Calculated properties

C34H32N2O4 (P-1, no. 2) was studied in r2SCAN+rVV10, where its VB1–VB2 splitting equals 0.21 eV.

Within r²SCAN, NaIrPbH6 (F-43m, no. 216) is found to have a VB1–VB2 splitting of 1.20 eV.